First-principles data

H/Si(110) at 1 ML coverage (one H atop each surface Si), band of the umbrella of CH3 bonded to Si (3 modes per cell) at the reacting site after the step Si-H* + SiMe3(NMe2) → Si-SiMe3* + HNMe2, supercell cross-section 1.3 nm²; GGA-PBEsol (remark: not checked against measurements; the product may have lower forms); infrared intensity (per cell, field normal to the surface) 5.3 km/mol
bare Mo(110), reaction Mo(cht)(CO)3 → Mo(cht)(CO)2* + CO* (Mo(cht)(CO)3 = tricarbonyl(cycloheptatriene)molybdenum), 1.12 nm² cell; rev-vdW-DF2//r2SCAN+rVV10 (remark: not checked against measurements); reaction energy (from the separated reactants to the adsorbed products, with the surface annealed) -5.57 eV
a free-standing (-101) film of 8 cation layers cut from monoclinic (P21/c) HfO2, with 3 × (O replaced by NH) on each face per 35 Å² cell; one-shot HSE06 on r2SCAN+rVV10 orbitals and geometries (remark: not checked against measurements; sensitive to the arrangement of H; the k-mesh can miss a band edge); electron affinity (from the bulk band edge, mean of both faces) 0.41 eV
C15 HfMo₂, r2SCAN-optimized geometry; LAK; ballistic conductance per area (across the (001) plane) 0.600 ×10¹⁵ S/m²; ballistic conductance per area (across the (110) plane) 0.606 ×10¹⁵ S/m²; ballistic conductance per area (across the (111) plane) 0.594 ×10¹⁵ S/m²
Cu substituting for Si at the Σ11 (113)[11̄0] symmetric tilt grain boundary in fluorite CoSi₂, solute coverage 1.07 atoms/nm²; RPBE (remark: not checked against measurements); segregation energy from the same sort of site in bulk CoSi2 (negative if bound) (most stable site) -1.06 eV
gas-phase reaction WCl5 + SiF(OSiH3)3 → WCl4F + SiCl(OSiH3)3, second reactant: a molecular model of a fluoride; surface modeled: silica; ωB97X-D3(BJ); reaction entropy at 298 K and 1 bar 26.5 J/(mol K); zero-point contribution to the reaction enthalpy -1.2 kJ/mol
LaRuSi in P4/nmm, No. 129, r2SCAN-optimized geometry; PBEsol + Boltzmann transport with a constant mean free path (remark: not checked against measurements); transverse orbital magnetoresistance Δρ/ρ (averaged over three axes, with field times mean free path at 100 T nm) 0.62 %; transverse orbital magnetoresistance Δρ/ρ (averaged over three axes, with field times mean free path at 1000 T nm) 25 %; longitudinal orbital magnetoresistance Δρ/ρ (averaged over three axes, with field times mean free path at 100 T nm) 0.40 %; longitudinal orbital magnetoresistance Δρ/ρ (averaged over three axes, with field times mean free path at 1000 T nm) 13 %
gas-phase reaction Hf(NMe2)3(Me-amd) → Hf(NMe2)3 + Me-amd, Me-amd: N,N'-dimethylacetamidinato; a collision-limit estimate on r2SCAN-D4//PBE0-D3(BJ) (remark: not checked against measurements); log10 of an upper bound on the high-pressure rate constant in s⁻¹ (200 °C) -28.6; log10 of an upper bound on the high-pressure rate constant in s⁻¹ (300 °C) -20.1; log10 of an upper bound on the high-pressure rate constant in s⁻¹ (400 °C) -14.2
an O vacancy near the interface of amorphous Al2O3 on amorphous In3GaZn2O8, 4.2 Å into the amorphous Al2O3 from interface 1, at a site bonded to 3 Al; HSE06 hybrid DFT (remark: one site in one model; not converged with the cell's size; a lower structure may be missing; this method missed its lab check); effective correlation energy U (charge +1) -0.32 eV
ligand loss from Al(CH₃CH(CH₂)CH₃)2Cl* to give Al(CH₃CH(CH₂)CH₃)Cl* and CH₃CH(CH₂)CH₃* on aluminum/scandium-terminated Al₃Sc(111); r2SCAN+rVV10//rev-vdW-DF2 (remark: the same calculation in rev-vdW-DF2 missed its lab check); activation barrier from the adsorbed reactant 0.64 eV; energy of the transition state relative to the gas-phase reactant -1.32 eV
Mo_5/h-BN monolayer, most stable configuration found, no reaction with the surface; r2SCAN+rVV10 (remark: this method missed its lab check); binding energy per atom against isolated adatoms (positive if bound) 2.31 eV; energy to detach one atom as an isolated adatom 3.30 eV; energy per atom relative to the bulk metal 3.43 eV; binding energy per atom against free atoms (positive if bound) 2.56 eV; energy to split into adsorbed clusters of 3 and 2 atoms 3.94 eV
Ta₂N in P3̄m1, No. 164, vacancies created by randomly removing N atoms, 12.1 defects per 100 lattice sites, i.e. 36% of the N sublattice; r2SCAN on PBEsol geometries (remark: a cell changed shape, which a film might not allow); density of states at the Fermi level 0.39 states/(eV atom)